First-principles data

LDA predicts that a (100) thin film of Mg2Ge3O8 (thickness t ≈ 10 Å (ordered-cell indices), Sn substitution at the outermost Mg sites) has an ionization energy of 6.39 eV.